{"formula": "low quartz (silicon(IV) oxide)", "case": "(0001)-oriented surface, t_film = 5.5 Å", "experiment": "SiO2 (quartz, P3121): mean surface energy = 0.78 J/m² (powder)", "xc": "PET-OMat-S (machine-learned potential)", "γ_surf [J m⁻²]": 2.2}